Simulation summary

| compound | symmetry | case | theory | remark | result |
|---|---|---|---|---|---|
| amorphous oxide of In and Zn in the atomic ratio 1:1 | - | In atom (neighbours O at 2.08, 2.15, 2.16, 2.20, 2.23 and 2.28 Å; nearest metal In at 3.18 Å; 4.67 Å from the defect) at an O vacancy (charge +1; the missing O was bonded to 1 In and 3 Zn; nearest metals In at 1.8 Å, Zn at 1.9 Å, Zn at 2.2 Å, Zn at 2.6 Å and Zn at 3.3 Å) | DFT-r2SCAN | not checked against measurements; a learned potential made the glass; it may ionize in a larger cell; this method's Ga and In couplings were 30 to 70% too small in two measured radicals; the isotropic part lacks core polarization; this form is never the stable one in HSE06 | ¹¹⁵In isotropic hyperfine coupling constant 81.1 MHz; ¹¹⁵In hyperfine interaction along the principal axis of weakest coupling 76.8 MHz; principal ¹¹⁵In hyperfine coupling constant of intermediate magnitude 77.8 MHz; largest-magnitude principal value of the ¹¹⁵In hyperfine tensor 88.7 MHz |
| AlB2-type MgB2 | P6/mmm | r2SCAN structure | HSE06 + Boltzmann transport with a constant relaxation time | the same calculation in r2SCAN missed its lab check on Hall coefficients for a constant mean free path | ordinary Hall effect (OHE) coefficient in a weak a-axis magnetic field at 295 K (negative for electrons) -0.528 ×10⁻¹⁰ m³/C; ordinary part of the weak-field Hall coefficient at 295 K for H//c (R$_H$ < 0 if electron-like) 2.15 ×10⁻¹⁰ m³/C; direction-averaged ordinary low-field Hall coefficient R$_H$ at 295 K (negative for electrons) 0.366 ×10⁻¹⁰ m³/C |
| three-layer MoSe$_2$/WSe$_2$/MoSe$_2$ van der Waals heterostructure in the AbA CaC AcA configuration (listed from the bottom up) | - | stacking written from the bottom layer up, anion sites capitalized, lattice mismatch fully accommodated by strain | r²SCAN+rVV10 | not checked against measurements | E$_v$(Γ) vs. top-surface vacuum level -5.189 eV; contribution of layer 1 from the bottom to the valence band maximum 21 %; contribution of layer 2 from the bottom to the valence band maximum 64 %; contribution of layer 3 from the bottom to the valence band maximum 16 %; CBM at K vs. vacuum (top surface) -4.000 eV; share of the CBM partial charge density in layer 1 from the bottom 0.00 % |
| germanium | - | Cr interstitial defect, energetically preferred configuration in each charge state | DD-r²SCAN | - | relaxation volume for q = +1, E$_F$ at the VBM 13.5 Å3; trace of the relaxation volume tensor for q = +1, E$_F$ at the CBM 21.3 Å3; sensitivity of the defect formation energy to biaxial tensile strain in the (001) plane, charge state +1, electron chemical potential at the VBM -81 meV/%; dE^f/dε under [110] uniaxial tension, charge state +1, E$_F$ = E$_V$ -40 meV/% |
| tungstenite (tungsten disulfide) | No. 194 | Ti at the W position, 2H polytype, at the measured lattice, charge -2, atom: W with 6 S at 2.40 Å, 3.2 Å from the defect | HSE06 ΔSCF on r²SCAN geometries | such values missed their lab check, which had only other elements | ΔE$_B$(W 4f) relative to the perfect crystal -1.08 eV |
| silicon carbide | No. 186 | B_C at the C core of the vacancy-type Frank partial dislocation, 4H polytype, b = 1/4[0001], u = ⟨11-20⟩, stacking-fault plane (0001), lowest-energy core model found, linear defect density 1 per 12.3 Å | DFT-r2SCAN | this method missed its lab check in Si | defect–dislocation interaction energy, attraction counted as positive, Fermi energy 0.57 eV above the valence band edge 3.38 eV; defect–dislocation interaction energy, attraction counted as positive, Fermi energy 1.74 eV above the valence band edge 2.07 eV |
| N_O defect in a-Ga-Zn-O (Ga/Zn = 1/1) | - | charge +1, as N bonded to an O, with O bonded to Zn at 1.94 Å, Ga at 1.98 Å, and N bonded to Ga at 1.94 Å, Ga at 1.96 Å, Ga at 2.01 Å | DFT-r2SCAN | a learned potential made the glass | O–N bond distance 1.570 Å; harmonic wavenumber of the highest localised defect vibration (host immobilised) 764 cm^-1; AIM charge q(O) of that atom -0.88 e; AIM charge q(N) of that atom -0.97 e |
| silicon (100)-(2×1) surface, dimer dangling bonds each saturated by one H | - | reaction Si-H* + HfCl4 → Si-HfCl3* + HCl (ligand exchange on a hydrogen-ended surface), in-plane supercell area 1.18 nm² | r²SCAN+rVV10 | - | ZPE correction to the activation barrier, relative to the adsorbed state -0.06 eV; difference in zero-point energy between the transition state and the separated reactants -0.05 eV; zero-point vibrational contribution to ΔE$_{ads}$ in the pre-reaction state 0.01 eV; change in the reaction energy on including ZPE, for separated reactants going to separated products -0.04 eV |
| reaction H2* + Cl* → HCl* + H* on Si-terminated TiSi(210) (axes b < c < a) | - | - | RPBE//rev-vdW-DF2 | - | activation energy relative to the separately adsorbed reactants 1.39 eV |
| single interstitial Mo atom in a-Si$_2$N$_2$O | - | charge state +1, E$_F$ at midgap, averaged over the lowest-energy site of each cell | DFT-r2SCAN | not checked against measurements; a learned potential made the glass; the guest binds to a flaw of the glass in some cells; the glass settled further in some cells | solution energy relative to bulk Mo 3.05 eV; E$_{sol}$ (ref. free Mo atom) -2.56 eV |
| amorphous InGaZnO$_4$ generated with a cooling rate of 3 K/ps | - | O atom (bonded to 1 In and 2 Ga; 3.63 Å from the defect) at interstitial H (charge -1; as H on metal; nearest metals Zn at 1.6 Å, Zn at 1.8 Å, Ga at 2.8 Å, Ga at 3.0 Å and In at 3.1 Å) | LAK on r²SCAN geometries | such values missed their lab check; a learned potential made the glass; usually not the lowest form at this charge | ¹⁷O quadrupole coupling constant (C_Q) 5.15 MHz |
| polar o-ZrO$_2$ with 6.25% of the cations replaced by Ga and 1.56% of the O sites left vacant as compensation | - | no applied stress, one SQS realization with cell contents Zr$_{30}$Ga$_2$O$_{63}$ | r²SCAN+rVV10 | not checked against measurements | a-axis length 5.261 Å; lattice constant b 5.051 Å; c-axis lattice constant 5.078 Å |
| monoclinic (P21/c) HfO2 with Y on 12.5% of the cation sites and compensating vacancies on 3.12% of the O sites | - | stress-free, one quasi-random Hf28Y4O62 cell | HSE06 on r²SCAN+rVV10 geometries | not checked against measurements | relative energy with respect to the ferroelectric Pca2_1 phase -43.6 meV per formula unit |
| amorphous SiO2 with 4.1 OH per nm² | - | etch step (*O)3SiF + PF5(g) → (*O)2SiF2 + *OPF4 (PF5 breaking the Si-O back bond), at the Si that starts bonded to F at 1.56, O at 1.61, O at 1.62 and O at 1.63 Å, whose 1.61 Å bond breaks, 1.45 nm² cell | transition-state theory on RPBE//r²SCAN+rVV10 | r2SCAN+rVV10 missed its lab check on barriers; one patch of a glass that a learned potential made; one site of one small amorphous model; the surface is metastable, as it has a lower form | log10 reaction rate (s⁻¹ per free site, from gas, 1 Torr, 25 °C) -28.9; log10 reaction rate (s⁻¹ per free site, from gas, 1 Torr, 250 °C) -16.7; log10 reaction rate (s⁻¹ per free site, from gas, 1 Torr, 600 °C) -10.0 |
| substitutional B on Si sites at the Σ11 (113)[1$\bar{1}$0] symmetric tilt grain boundary of fluorite-type CoSi$_2$ | - | one solute per 0.94 nm² of boundary area | RPBE | not checked against measurements; the fracture surfaces are metastable | solute-induced change in the work of separation per solute atom in the Rice-Wang model, solute staying where cleavage leaves it (negative = embrittling) 0.61 eV |
| gas-phase reaction B(NiPr2)3 → B(NHiPr)(NiPr2)2 + propene | - | - | PBE0-D3(BJ) | not checked against measurements | enthalpy change of the reaction at 298 K 43.5 kJ/mol; entropy of reaction at 298 K and 1 bar 227 J/(mol K) |
| slab model of the monoclinic Hf$_{0.5}$Zr$_{0.5}$O$_2$ ($\bar{1}$11) surface (P21/c, free-standing, 5 cation layers) | - | Hf/Zr in alternate layers, double-sided adsorption, 3 NH$_3$ per side, cell area 44 Å² | LDA on r²SCAN+rVV10 geometries | not checked against measurements; sensitive to the arrangement of H | magnitude of the vacuum-level step across the film 0.03 eV |
| H atom elimination from SnH$_2$Cl$_2$ upon gas-phase electron capture to leave the SnHCl$_2$⁻ anion | - | - | r²SCAN-D4//ωB97X-D3(BJ) | not checked against measurements | thermodynamic energy threshold E$_{thr}$ at 0 K -0.26 eV |
| Si-C bond breaking by acid hydrolysis (H$_3$O⁺, aqueous) in the SiF$_3$-CH$_3$ cluster model of a low-dielectric-constant organosilicate | - | 1 further explicit water, etchant at 1 mol/L, associative path | ωB97M-V/SMD//B3LYP-D4 | this method missed its lab check; with so few waters the separated reactants lie too high, so the etchant seems too reactive | electronic complexation energy (reactant complex minus separated reactants) -9.7 kJ/mol; electronic energy change on forming the intermediate adduct from the isolated reactants 20.3 kJ/mol; electronic energy of the second transition state relative to the separated reactants (Si-O forms, Si-C breaks and H transfer) 153.4 kJ/mol |
| wurtzite ZnO containing 16.7 at.% beryllium relative to total cations | - | no applied stress, one SQS realization with cell contents Zn$_{40}$Be$_8$O$_{48}$ | r²SCAN+rVV10 | not checked against measurements | kt² 6.7 % |
| CH$_3$CH$_2$OH on Cl/Rh(111) at an Cl precoverage of 6.0 atoms/nm² | - | slab cell with a surface area of 1.01 nm² | optB88-vdW//rev-vdW-DF2 | the same calculation in rev-vdW-DF2 missed its lab check on clean surfaces | adsorption energy E$_{ads}$ (negative = bound) -0.96 eV; coverage-induced change in adsorption energy from the clean surface (positive if weaker) -0.15 eV |
| β-silicon nitride | - | defect pair of an O interstitial defect and a H interstitial defect, spin-polarized, total moment 0 μB at charge state +1 and 1 μB at charge state 0 | DD-r²SCAN | one charge is never the lowest (negative U); from an extrapolated curve; such barriers missed their lab check, and real ones can be far lower | classical barrier to electron trapping by the defect in charge state +1, from configuration-coordinate curves 0.17 eV; Marcus barrier for electron capture in charge state +1 0.21 eV; Marcus activation energy for hole capture by the defect in charge state 0 0.28 eV |
| cluster of 3 Cu atoms on Mo(110) | - | lowest in energy among the flat-lying isomers | r²SCAN+rVV10 | - | min. d(Cu–Cu), intracluster 2.49 Å; shortest distance to a surface Mo atom 2.45 Å; Σq_Bader over the cluster atoms -0.73 e; cluster net spin magnetic moment from Hirshfeld analysis 0.0 μB; adhesion energy relative to the free cluster frozen in its supported geometry (positive = bound) 8.40 eV |
| CH$_3$CHCH$_3$* → CH$_3$CHCH$_2$* + H* on the Al-terminated Al$_3$Ti(110) surface | - | - | optB88-vdW//rev-vdW-DF2 | not checked against measurements | Δ$_r$E for separately adsorbed species 0.53 eV |